{"compound": "GaPdY2", "space_group": "P4/mmm", "system": "Ge on the Ga site, 1 out of 8", "method": "PET-OMat-S (machine-learned potential)", "substitution energy [eV]": -0.2}
{"compound": "SnF3", "space_group": "Fm-3m", "system": "Si on the Sn site (site 2 of 2), 1 out of 8", "method": "HSE", "remark": "doubtful: it includes the strain energy of another functional's geometry", "substitution energy [eV]": 1.3}
{"compound": "Al4B2As3Sb3", "space_group": "Cm", "system": "Ge substituting for Sb (site 2 of 3), 1 in 9", "method": "HSE", "remark": "doubtful: it includes the strain energy of another functional's geometry", "substitution energy [eV]": 0.5}
{"compound": "BaAg2SiSe2Te2", "space_group": "C2", "system": "As substituting for Se, 1 in 8", "method": "GGA-PBEsol", "substitution energy [eV]": 1.2}
{"compound": "rhombohedral bismuth iron oxide", "system": "Li on the Fe site, 1 out of 8", "method": "LDA", "remark": "doubtful: it includes the strain energy of another functional's geometry", "substitution energy [eV]": -1.5}
{"compound": "Tl2Cd3Sb3", "space_group": "P-1", "system": "Al on the Cd site (3-fold site), 1 out of 12", "method": "TM", "remark": "doubtful: it includes the strain energy of another functional's geometry", "substitution energy [eV]": 0.4}
{"compound": "SnAg2BeS4", "space_group": "I-4", "system": "vanadium on the Sn site, 1 out of 4", "method": "r²SCAN", "substitution energy [eV]": -1.2}
{"compound": "LiIrPb2O6", "space_group": "R3", "system": "In substituting for Pb (site 2 of 2), 1 in 8", "method": "PET-OMAD-S (machine-learned potential)", "substitution energy [eV]": -0.9}
{"compound": "Sn3WS5Se3", "space_group": "Cm", "system": "P on the S site (site 1 of 3), 1 out of 10", "method": "HSE", "remark": "doubtful: the cell isn't fully relaxed", "substitution energy [eV]": 1.3}
{"compound": "delafossite copper indium oxide", "space_group": "R-3m", "system": "Be on the In site, 1 out of 7", "method": "SevenNet-l3i5 (machine-learned potential)", "substitution energy [eV]": -0.6}
{"compound": "PdTi5", "space_group": "Cmmm", "system": "W on the Ti site (site 2 of 3), 1 out of 20", "method": "SevenNet-0 (machine-learned potential)", "substitution energy [eV]": -0.2}
{"compound": "KHS", "space_group": "Cmcm", "system": "P substituting for S, 1 in 8", "method": "PBEsol+D3(BJ)", "remark": "doubtful: it includes the strain energy of another functional's geometry", "substitution energy [eV]": 3.1}
{"compound": "ZnCdTe2", "space_group": "P-4m2", "system": "Mn on the Zn site, 1 out of 8", "method": "r²SCAN", "substitution energy [eV]": -0.1}
{"compound": "InIrGd", "space_group": "P31m", "system": "Rh on the Ir site (next to 6 Gd and 3 In), 1 out of 9", "method": "GGA-PBEsol", "substitution energy [eV]": -0.1}
{"compound": "ferrous dititanate (FeTi2O5)", "space_group": "P-1", "system": "F on the O site (next to 2 Fe and 2 Ti), 1 out of 20", "method": "BEEF-vdW", "remark": "doubtful: it includes the strain energy of another functional's geometry", "substitution energy [eV]": -0.4}
{"compound": "ScZrPd4Ga2", "space_group": "P-6m2", "system": "Au substituting for Pd (next to 3 Ga, 4 Pd, 3 Sc and 1 Zr), 1 in 16", "method": "mBEEF", "remark": "doubtful: it includes the strain energy of another functional's geometry", "substitution energy [eV]": 0.3}
{"compound": "greenockite (cadmium monosulfide)", "system": "Ir on the Cd site, 1 out of 18", "method": "AM05", "remark": "doubtful: it includes the strain energy of another functional's geometry", "substitution energy [eV]": 3.7}
{"compound": "In3PSb2", "space_group": "P3m1", "system": "Sn on the P site (site 2 of 2), 1 out of 6", "method": "MACE-MPA-0 (machine-learned potential)", "substitution energy [eV]": 0.2}
{"compound": "thortveitite-type scandium digermanate", "system": "Sn on the Sc site, 1 out of 6", "method": "r²SCAN", "substitution energy [eV]": 6.8}
{"compound": "Zr3Sc2N4", "space_group": "P-3m1", "system": "Bi on the Sc site, 1 out of 8", "method": "r²SCAN", "substitution energy [eV]": 7.9}
{"compound": "CdHgOSe", "space_group": "Pca21", "system": "Au substituting for Hg, 1 in 8", "method": "r²SCAN", "remark": "doubtful: it includes the strain energy of another functional's geometry", "substitution energy [eV]": 1.2}
{"compound": "argutite (germanium(IV) oxide)", "system": "Rh on the Ge site, 1 out of 8", "method": "MACE-MPA-0 (machine-learned potential)", "substitution energy [eV]": 3.1}
{"compound": "NiWP", "space_group": "P31m", "system": "As on the P site (3-fold site), 1 out of 9", "method": "PET-OMat-S (machine-learned potential)", "substitution energy [eV]": 1.4}
{"compound": "Ba5GaSi2", "space_group": "Fmmm", "system": "La substituting for Ba (13-fold site), 1 in 20", "method": "HSE", "substitution energy [eV]": -0.4}